DFT results

Within PBEsol + Landauer transport, the Co-substituted Σ5 (210)[001] STGB (Al site) of CsCl-type RuAl (2.51 solute atoms per nm²) (remark: the same calculation in r2SCAN missed its lab check on pure metals' clean boundaries; the functionals differ widely on the added resistance; what a magnetic solute adds depends strongly on the functional; the functionals differ on the solute's moment; may not be converged) is found to have a specific resistance for spin-up electrons of 3.60 fΩ m² and a spin-down RA product of 3.47 fΩ m².